RbCr4O8 (I4/m): theory against experiment

### Curie temperature
| source | value | notes |
|---|---|---|
| r²SCAN | 547 K | calculated |
| measured | 295 K | - |